Q: What does DD-r²SCAN give for vanadium incorporated on the Hf sublattice in m-HfO2 (charge-state-specific ground-state geometry) (remark: not checked against measurements)?
A: The defect relaxation volume in charge state +1 at EF = E_VBM is -4.7 Å³, the relaxation volume in charge state +1 with the Fermi level at the conduction band minimum is -3.4 Å³, the formation energy shift per percent of tensile biaxial (001) strain, q = +1, at EF = EV is 210 meV/% and the strain sensitivity of the charged-state formation energy at the VBM, q = +1, uniaxial tensile stress along [100], signed per unit tensile strain is 78 meV/%.

Task: estimate the RPBE + dilute-defect thermodynamics result for the point defect Pt(i) in PtAl (P213) (remark: not checked against measurements).
Answer: effective E_f of the defect in stoichiometric material at low T 3.83 eV